With HSE06 on r2SCAN geometries, we obtain for an H atom (neighbours Zn at 1.71 Å (which has 4 O), Zn at 1.72 Å (4 O); nearest O at 2.43 and 2.46 Å) with the most spin in its sphere at interstitial H (charge 0; as H on metal; nearest metals Zn at 1.7 Å, Zn at 1.7 Å, Ga at 2.5 Å, Zn at 2.9 Å and In at 3.4 Å) in In-Ga-Zn oxide (amorphous, 1:3:6 metal atomic ratio) (remark: a learned potential made the glass; the structure isn't a minimum in HSE06; this form is never the stable one in HSE06) an A<sub>iso</sub>(¹H) of 861 MHz, an A<sub>min</sub>(¹H) (hyperfine principal value of smallest magnitude) of 859 MHz, an intermediate-magnitude principal value of the ¹H hyperfine tensor of 861 MHz and a largest-magnitude principal value of the ¹H hyperfine tensor of 864 MHz. With r2SCAN+rVV10, we obtain for Si(111)(2×2) + 7.8 H/nm², adsorbed on the bare adatom–rest-atom surface (1.53 nm² surface cell) (remark: a rebuilt layer, which a real surface needn't reach; from a provisional projection) an average back-bond ICOHP to Si before surface modification (bonds that stay intact, surface Si that receives 1 added H) of -5.07 eV and a mean ICOHP per intact Si–Si back bond in the modified surface, surface Si carrying 1 added H of -5.57 eV.